Crystal; Symmetry; Theory; Strong-absorption onset (α = 10 μm⁻¹) [eV]; Reflectance R at λ = 589 nm [%]; Real part of the complex refractive index at 589 nm; Im(ñ) at 589 nm; Real part of the complex refractive index at 193 nm; Im(ñ) at 193 nm
KCaSb; P4/nmm; MVS; 2.857; 20.11; 2.626; 0.000; 0.881; 1.236